{"compound": "YNi2Ga2", "space_group": "I4/mmm", "system": "(001) surface", "method": "r2SCAN meta-GGA", "E_surf [J/m2]": 1.44}